Simulation summary

ScAuTe2 (P-421m, no. 113) by r2SCAN+rVV10 -> shear modulus 26.3 GPa, tensile modulus 68.4 GPa, Poisson's ratio 0.30, crystallographic density D_x 8.05 g/cm³, modulus of hydrostatic compression 57.9 GPa, universal anisotropy factor A_U 0.87
PdSc2Ge2 (P4/mbm, no. 127) by r2SCAN -> shear modulus 63.2 GPa, tensile modulus 160 GPa, Poisson's ratio 0.27, crystallographic density D_x 6.35 g/cm³, modulus of hydrostatic compression 114 GPa, universal anisotropy factor A_U 0.26
Ru5NbHf4 (P4/mmm, no. 123) by r2SCAN -> shear modulus 96.1 GPa, tensile modulus 251 GPa, Poisson's ratio 0.31, crystallographic density D_x 13.1 g/cm³, modulus of hydrostatic compression 216 GPa, universal anisotropy factor A_U 0.14
C27H18Br2 (C2, no. 5) by r2SCAN+rVV10 -> shear modulus 3.7 GPa, tensile modulus 9.9 GPa, Poisson's ratio 0.33, crystallographic density D_x 1.56 g/cm³, modulus of hydrostatic compression 9.3 GPa, universal anisotropy factor A_U 2.4